Calculated properties

1. F-terminated m-HfO2(-111) (18.3 F nm⁻²), surface F atom (bonded to Hf, and to Al of the adsorbate; 0.1 Å above the adsorbate-free surface's top heavy atom) beside intact adsorbed AlMe3, 0.76 nm⁻² coverage: r2SCAN+rVV10 (remark: the surface is metastable, as it has a lower form; partly dissociated, with a bond stretched by over 18%; at best metastable, as a reacted form is lower; a bond of the surface opens) F–Hf bond length 2.08 Å, F(surface)-Al(adsorbate) bond distance 1.82 Å